α-AlF3(01-12) at its sixfold site, reaction Al* + NH3(g) → Al(NH3)* at a top Al atom (originally bonded to 6 F), 1.92 nm² cell / ωB97M-V//r2SCAN+rVV10 (remark: not checked against measurements; a state may be metastable) / reaction energy of the ligand's uptake: -1.81 eV
HfF4(-111), reaction HfCl3* + F* + HCl(g) → HfCl4* + HF(g) at a top Hf atom (originally bonded to 6 F), periodic surface cell, 1.78 nm² in area / HSE06-D3(BJ)//r2SCAN+rVV10 (remark: not checked against measurements; a state may be metastable) / reaction energy of the ligand's uptake: 0.74 eV
GaF3(01-12) with one added GaF3 unit, reaction Ga* + F* + C2H6(g) → Ga(C2H5)* + HF(g) at the added Ga atom (originally bonded to 6 F), 2.01 nm² cell / rev-vdW-DF2//r2SCAN+rVV10 (remark: not checked against measurements) / reaction energy of the ligand's uptake: 0.32 eV
six-coordinated surface site of ScF3(100), reaction Sc(Me2amd)* + F* + H(Me2amd)(g) → Sc(Me2amd)2* + HF(g) (Me2amd = N,N'-dimethylacetamidinate) at a top Sc atom (originally bonded to 6 F), periodic surface cell, 1.62 nm² in area / rev-vdW-DF2//r2SCAN+rVV10 (remark: not checked against measurements; a state may be metastable) / reaction energy of the ligand's uptake: 1.01 eV
fluorinated m-HfO2(-111) with 18.3 F/nm², reaction Hf(OCH3)3* + F* + CH3OH(g) → Hf(OCH3)4* + HF(g) at a top Hf atom (originally bonded to 6 F; already out on the surface, 6.3 Å from its lattice site), reconstructed surface, 1.31 nm² cell / rev-vdW-DF2//r2SCAN+rVV10 (remark: not checked against measurements; includes a rearrangement of the surface; the surface has many rebuilt forms, and lower ones may exist; the surface is metastable, as it has a lower form) / reaction energy of the ligand's uptake: 0.23 eV
clean α-Al2O3(0001) surface, reaction AlCl3* + THF(g) → AlCl3(THF)* at a top Al atom (originally bonded to 3 O), periodic surface cell, 1.37 nm² in area / RPBE//r2SCAN+rVV10 (remark: not checked against measurements; a state may be metastable) / reaction energy of the ligand's uptake: 2.23 eV
bare bixbyite-type Y2O3(111), reaction YCl3* + NH3(g) → YCl3(NH3)* at a top Y atom (originally bonded to 5 O), periodic surface cell, 1.94 nm² in area / r2SCAN+rVV10 (remark: not checked against measurements; a state may be metastable) / reaction energy of the ligand's uptake: -0.32 eV